Simulation summary

Compound; Space group; Case; Method; Remark; E_surf [J/m^2]
C₄S₂F₁₂(10-2); P2₁/c; -; r2SCAN+rVV10; -; 0.12
CsCu₃S₂(40-1); C2/m; -; r2SCAN; -; 0.34
Ca2Fe7O11; C2/m; (11-1) surface; r2SCAN+U+rVV10; -; 1.34
beta-Mn-type Pd₃Ag₂S(211); -; -; r2SCAN; -; 0.95
Zr₃InN(110); Pm-3m; -; r2SCAN; -; 1.74
BaCa₂RuO₅(011); Immm; -; r2SCAN; -; 0.99
Tl2BiSbTe4; P2/m; (101) surface; r2SCAN+rVV10; -; 0.37
ErCu₄Be(0001); P-6m2; -; r2SCAN; -; 1.64
KZnP(0001); P6₃/mmc; -; r2SCAN+rVV10; -; 0.62
trechmannite AgAsS₂(4-1-32); -; -; r2SCAN; -; 0.26
Nb₅Ga₄(11-21); P6₃/mcm; -; LDA; -; 2.47
Sn2NbAsP6O24; R3; (10-14) surface; r2SCAN; may be polar; 1.34
ZnSnBiAs(10-11); R3m; -; RPBE; -; 0.22
FeIr2; Immm; (001) surface; r2SCAN; -; 2.70
K3V3O8; P-3m1; (0001) surface; r2SCAN+rVV10; -; 0.53
NbBe(221); Pm-3m; -; r2SCAN+rVV10; -; 2.54
Rb₃Sn₄(110); I-43m; -; r2SCAN; perhaps lowered by a distortion; 0.02
lakargiite (calcium zirconium trioxide); -; (001)-oriented surface; r2SCAN+rVV10; -; 1.49
Be₂PbSiP₄(114); I-4; -; r2SCAN; -; 0.86
Zr₅Sn₄(10-12); P6₃/mcm; -; r2SCAN; -; 1.47
HgZn₇In₈P₈S₈(-341); P1; -; r2SCAN; -; 0.57
Ba11Sr4CaO16; I4/mmm; (310) surface; r2SCAN; -; 0.56
Li₃Cu₈(011); P-1; -; r2SCAN; -; 1.26
Ta₂Mn₃Ir(21-30); P6₃/mmc; -; r2SCAN; -; 2.61
Hf₂TaSi₂(111); P4/mbm; -; r2SCAN; -; 2.46
PtSe(102); P4₂/mmc; -; r2SCAN+rVV10; may be polar; 1.03
La₃PBr₃(310); I4₁32; -; r2SCAN; -; 0.51
Rh3Tl2S2; R-3m; (0001) surface; r2SCAN+rVV10; -; 0.78
dihafnium sulfide(0001); P6₃/mmc; -; r2SCAN+rVV10; -; 1.74
Pd₆S(10-11); P-31c; -; RPBE; -; 0.93
Tl₂MnCl₄(210); I4/mmm; -; r2SCAN+rVV10; -; 0.31
La₅CuAg₄(110); P4/mmm; -; r2SCAN; -; 0.86